Simulation summary

formula; space group; theory; result; measured
Cs2AgAu; Fm-3m, No. 225; r2SCAN+rVV10; bulk modulus B 14 GPa; -
CaSn(OH)6; R3, No. 146; r2SCAN+rVV10; "crystal density 3.26 g/cm^3; energy above the convex hull of competing phases 29 meV atom⁻¹; cohesive energy 4.23 eV/atom"; CaSn(OH)6 (burtite, Pn-3): density = 3.22 g/cm³ (X-ray density)